Computed values

* Sn<sub>4</sub>GeSi<sub>9</sub> (space group Cm, #8), V<sub>Sn</sub><sup>0</sup> defect (site 4 of 4), 42-site supercell, all Δμ = 0 relative to the elemental phases: DFT (PBEsol) (remark: doubtful: a label or description may not fit the structure that was computed) E<sub>f</sub> 1.52 eV
* Nb<sub>2</sub>ZrMgO<sub>8</sub> (space group P2, #3), V<sub>Nb</sub><sup>0</sup> defect (site 2 of 2), 48-site supercell, all Δμ = 0 relative to the elemental phases: MS0 (remark: doubtful: it includes the strain energy of another functional's geometry) E<sub>f</sub> 16.39 eV
* Ba2Zr6O13 (space group C2/m), neutral O vacancy (site 1 of 7), 42-atom cell, from the pure elements: HSE06 hybrid DFT (remark: doubtful: it includes the strain energy of another functional's geometry) E<sub>f</sub> 5.95 eV
* NiRhTi<sub>2</sub>Sb<sub>2</sub> (space group R3m, #160), V<sub>Ni</sub><sup>0</sup> defect, 24-site supercell, all Δμ = 0 relative to the elemental phases: HSE06 hybrid DFT (remark: doubtful: it includes the strain energy of another functional's geometry) E<sub>f</sub> 0.86 eV